{"compound": "tetragonal Pt8Ni (100) surface", "space_group": "I4/mmm, tetragonal", "system": "d_slab = 8.2 Å", "method": "GAM", "remark": "doubtful: it includes the strain energy of another functional's geometry", "surface formation energy [J/m2]": 1.82}
{"compound": "tetragonal Zr4FeGa (110) surface", "space_group": "P4/mcc, tetragonal", "system": "d_slab = 4.6 Å", "method": "N12", "remark": "doubtful: it includes the strain energy of another functional's geometry", "surface formation energy [J/m2]": 1.88}
{"compound": "cubic IrPtSi (110) surface", "space_group": "F-43m, cubic", "system": "d_slab = 8.0 Å", "method": "PET-OMAD-S (machine-learned potential)", "surface formation energy [J/m2]": 2.30}
{"compound": "orthorhombic CaHOF (010) surface", "space_group": "Pmn2_1, orthorhombic", "system": "d_slab = 11.1 Å", "method": "HISS", "remark": "doubtful: it includes the strain energy of another functional's geometry", "surface formation energy [J/m2]": 0.48}
{"compound": "rhombohedral Fe2CoNi (11-20) surface", "space_group": "R3m, rhombohedral", "system": "d_slab = 6.2 Å", "method": "LDA", "remark": "doubtful: it includes the strain energy of another functional's geometry", "surface formation energy [J/m2]": 3.30}
{"compound": "tetragonal Na3GaI4 (100) surface", "space_group": "I4/mmm, tetragonal", "system": "d_slab = 9.6 Å", "method": "MACE-MPA-0 (machine-learned potential)", "surface formation energy [J/m2]": 0.08}
{"compound": "AlB2PAs2", "space_group": "Imm2", "system": "(100) surface, 5.3 Å film", "method": "WC", "remark": "doubtful: it includes the strain energy of another functional's geometry", "surface formation energy [J/m2]": 1.17}
{"compound": "hexagonal In2PAs (11-20) surface", "space_group": "P-6m2, hexagonal", "system": "d_slab = 9.7 Å", "method": "r²SCAN+rVV10", "remark": "doubtful: it includes the strain energy of another functional's geometry", "surface formation energy [J/m2]": 0.76}
{"compound": "Sc2RhZn", "space_group": "Fm-3m", "system": "(110) surface, 11.5 Å film", "method": "PET-MAD-S 1.6 (machine-learned potential)", "surface formation energy [J/m2]": 1.44}
{"compound": "orthorhombic ScIrAl2 (001) surface", "space_group": "Cmcm, orthorhombic", "system": "d_slab = 14.0 Å", "method": "r2SCAN", "surface formation energy [J/m2]": 1.71}
{"compound": "monoclinic strontium zirconate (001) surface", "space_group": "C2/c, monoclinic", "system": "d_slab = 11.1 Å", "method": "SevenNet-0 (machine-learned potential)", "surface formation energy [J/m2]": 0.85}
{"compound": "monoclinic NiAu2Sn4 (001) surface", "space_group": "C2/m, monoclinic", "system": "d_slab = 17.3 Å", "method": "PBEsol", "surface formation energy [J/m2]": 1.04}
{"compound": "rhombohedral CdZn3Se2Te2 (11-20) surface", "space_group": "R3m, rhombohedral", "system": "d_slab = 8.4 Å", "method": "r²SCAN+D4", "surface formation energy [J/m2]": 0.40}
{"compound": "ZrTiSi4", "space_group": "Pmma", "system": "(100) surface, 5.4 Å film", "method": "HSE06", "remark": "doubtful: it includes the strain energy of another functional's geometry", "surface formation energy [J/m2]": 1.82}
{"compound": "rhombohedral titanium aluminide (10-11) surface", "space_group": "R-3m, rhombohedral", "system": "d_slab = 10.0 Å", "method": "EAM (force field)", "surface formation energy [J/m2]": 1.15}
{"compound": "hexagonal Mg3Ir2PtIn3 (10-10) surface", "space_group": "P-62m, hexagonal", "system": "d_slab = 13.2 Å", "method": "TM", "remark": "doubtful: it includes the strain energy of another functional's geometry", "surface formation energy [J/m2]": 1.47}
{"compound": "monoclinic Ga4Se3Te3 (010) surface", "space_group": "Cm, monoclinic", "system": "d_slab = 4.0 Å", "method": "PBEsol", "surface formation energy [J/m2]": 0.28}
{"compound": "Ti2ZnAl3", "space_group": "Cmmm", "system": "(100) surface, 3.8 Å film", "method": "PET-MAD-S 1.6 (machine-learned potential)", "surface formation energy [J/m2]": 1.93}
{"compound": "tetragonal La2IrRhB2N2 (001) surface", "space_group": "P-4m2, tetragonal", "system": "d_slab = 22.5 Å", "method": "PET-OMAD-S (machine-learned potential)", "surface formation energy [J/m2]": 0.65}
{"compound": "CeP2", "space_group": "P21/c", "system": "(010) surface, 6.2 Å film", "method": "PBEsol+SOC", "surface formation energy [J/m2]": 0.88}
{"compound": "2H-YCuO2 (11-20) surface", "system": "d_slab = 3.5 Å", "method": "SevenNet-0 (machine-learned potential)", "surface formation energy [J/m2]": 0.75}
{"compound": "monoclinic In2GaP2As (010) surface", "space_group": "Cm, monoclinic", "system": "d_slab = 4.1 Å", "method": "LDA", "remark": "doubtful: it includes the strain energy of another functional's geometry", "surface formation energy [J/m2]": 0.67}
{"compound": "tetragonal Ta3TiVC5 (110) surface", "space_group": "I4mm, tetragonal", "system": "d_slab = 8.7 Å", "method": "r²SCAN+SOC", "remark": "doubtful: it includes the strain energy of another functional's geometry", "surface formation energy [J/m2]": 1.56}
{"compound": "tetragonal Mn2FeNi (100) surface", "space_group": "I-4m2, tetragonal", "system": "d_slab = 5.2 Å", "method": "r2SCAN", "remark": "doubtful", "surface formation energy [J/m2]": 1.67}
{"compound": "hexagonal RhAl3 (0001) surface", "space_group": "P6_3/mmc, hexagonal", "system": "d_slab = 7.7 Å", "method": "r²SCAN+rVV10", "remark": "doubtful: it includes the strain energy of another functional's geometry", "surface formation energy [J/m2]": 1.72}
{"compound": "CuGe2P3", "space_group": "Imm2", "system": "(100) surface, 7.6 Å film", "method": "rev-vdW-DF2", "remark": "doubtful: it includes the strain energy of another functional's geometry", "surface formation energy [J/m2]": 0.91}
{"compound": "hexagonal CaHg2 (11-20) surface", "space_group": "P6/mmm, hexagonal", "system": "d_slab = 9.8 Å", "method": "BLYP", "surface formation energy [J/m2]": 0.73}
{"compound": "monoclinic CsAuTe2Se (010) surface", "space_group": "C2/c, monoclinic", "system": "d_slab = 13.2 Å", "method": "HSE06", "surface formation energy [J/m2]": 0.08}
{"compound": "tetragonal HfTaAu (100) surface", "space_group": "P4/nmm, tetragonal", "system": "d_slab = 5.1 Å", "method": "r²SCAN+SOC", "remark": "doubtful: it includes the strain energy of another functional's geometry", "surface formation energy [J/m2]": 2.31}
{"compound": "tetragonal MoCo2Pt (100) surface", "space_group": "I-4m2, tetragonal", "system": "d_slab = 5.5 Å", "method": "EAM (force field)", "surface formation energy [J/m2]": 2.26}
{"compound": "Zn5Se2Te3", "space_group": "Imm2", "system": "(100) surface, 8.3 Å film", "method": "SevenNet-l3i5 (machine-learned potential)", "surface formation energy [J/m2]": 0.24}
{"compound": "orthorhombic MgRhIn2 (001) surface", "space_group": "Cmcm, orthorhombic", "system": "d_slab = 8.4 Å", "method": "r2SCAN", "surface formation energy [J/m2]": 1.01}